Calculated properties

At the PBEsol level, the (001) surface of KInS in Cmcm (15.0 Å film) shows a surface formation energy of 0.2 J m⁻².